Calculated properties

We ran PBEsol on HSE06 geometries on a Sc_i center in c-Si (charge +2, spin 1/2, about C3v symmetry, nucleus: Sc with 10 Si at 2.49 to 2.83 Å, part of the defect and with the most spin) (remark: transition-metal guests' couplings missed their lab check; the orbital term is left out, and may be large) and found that its scandium-45 isotropic hyperfine constant is -10.5 MHz and its ⁴⁵Sc dipolar hyperfine coupling constant T (A∥ = a_iso + 2T) is 7.79 MHz.
When Sc on Si's site in alpha-quartz SiO2 (space group P3221) (charge +1, spin 1, about C1 symmetry, nucleus: Sc with 5 O at 1.85 to 2.32 Å, part of the defect, 3.27 Å from the atom with the most spin) is calculated with PBEsol on HSE06 geometries (remark: transition-metal guests' couplings missed their lab check; a lower, rearranged state exists), the scandium-45 isotropic hyperfine constant is -7.31 MHz and the ⁴⁵Sc dipolar hyperfine coupling constant T (A∥ = a_iso + 2T) is -0.21 MHz.
When Sc on Hf's site in monoclinic HfO2 (space group P21/c) (charge 0, spin 1/2, about C1 symmetry, nucleus: Sc with 7 O at 2.05 to 2.33 Å, part of the defect, 2.19 Å from the atom with the most spin) is calculated with DD-PBE0 on HSE06 geometries (remark: transition-metal guests' couplings missed their lab check; a lower, rearranged state exists), the scandium-45 isotropic hyperfine constant is -11.6 MHz and the ⁴⁵Sc dipolar hyperfine coupling constant T (A∥ = a_iso + 2T) is -0.31 MHz.